According to r2SCAN+SOC, Ta3TiV6Cu2 in R3m has a mean density of states in a window of roughly ±0.4 eV centred on E$_F$ of 1.104 states/eV per atom.